DFT results

hexagonal Ge2 Pd3 Pt3 Si1 (P$\bar{6}$, hexagonal)
functional: MS2
density of states within about 0.4 eV of the Fermi level: 0.195 states/eV per atom

cubic Cu2 Na1 (Fd$\bar{3}$m, cubic)
functional: LDA
density of states within about 0.4 eV of the Fermi level: 0.267 states/eV per atom

hexagonal Nb1 Se4 W1 (P$\bar{6}$m2, hexagonal), bismuth dopant on a selenium site (Bi$_\text{Se}$) (next to 3 Nb), 25% Bi
functional: LAK
density of states within about 0.4 eV of the Fermi level: 0.202 states/eV per atom

AlVN2H (P-6m2), neutral V-on-Al antisite, under +2% of biaxial strain in the (0001) plane (on the ordered crystal's own axes), 35-atom cell
functional: PBEsol
density of states within about 0.4 eV of the Fermi level: 0.320 states/eV per atom
spin polarisation near the Fermi level: 6.60 %
net spin moment of the cell: 5.125 μB
largest spin moment on one atom: 0.840 μB